DFT results

With r²SCAN, we obtain for the (10-10) surface of V3Se4 (space group P63/m) a surface energy of 0.57 J/m². Calculations on AgCl$_{5}$Li$_{2}$Na$_{2}$ (011) (space group Immm) with r²SCAN yield a surface energy of 0.24 J/m². With r²SCAN, we obtain for Al$_{3}$Ca$_{2}$Mn (201) (space group C2) a surface energy of 1.05 J/m². With PBEsol, we obtain for Co$_{3}$Si (221) (space group Cmcm) a surface energy of 2.42 J/m². Calculations on LaMoN$_{3}$ (100) (space group Ama2) with r²SCAN yield a surface energy of 1.47 J/m². Calculations on Ba$_{3}$CrS$_{5}$ (11-22) (space group P6$_{3}$/mcm) with r²SCAN yield a surface energy of 0.50 J/m². With r²SCAN, we obtain for Co$_{2}$FeMn (100) (space group Fm-3m) a surface energy of 2.60 J/m². With r2SCAN+rVV10, we obtain for the (21-30) surface of BiInO2 (space group P63/mmc) a surface energy of 1.02 J/m². With r²SCAN, we obtain for AlCa$_{2}$O$_{6}$Os (111) (space group P2$_{1}$/c) (remark: may be polar) a surface energy of 1.70 J/m². With r²SCAN, we obtain for HMnTi (102) (space group P4/mmm) a surface energy of 1.86 J/m². With PBEsol, we obtain for CuFeGe$_{2}$Y (011) (space group P2$_{1}$/m) a surface energy of 1.58 J/m². With r²SCAN, we obtain for Al$_{2}$MnO$_{2}$Ru$_{3}$Zr$_{6}$ (10-14) (space group R-3m) a surface energy of 2.05 J/m². Calculations on Bi$_{2}$Fe$_{4}$O$_{9}$ (010) (space group Pbam) with r2SCAN+U yield a surface energy of 0.78 J/m². Calculations on AgCsSn$_{2}$ (111) (space group Fd-3m) with r²SCAN yield a surface energy of 0.41 J/m². With r²SCAN, we obtain for Co$_{3}$KO$_{12}$Os$_{4}$ (211) (space group Im-3) a surface energy of 1.34 J/m². With r²SCAN, we obtain for Mg$_{2}$O$_{4}$Si (100) (space group Fd-3m) a surface energy of 1.61 J/m².